DFT results

Sn2BiSbSe2S3 (Cm) was studied in PBEsol, where its excess enthalpy over a mechanical mixture of Cm Sn2BiSbSe5 and Cm Sn2BiSbS5 equals 3.577 meV atom⁻¹.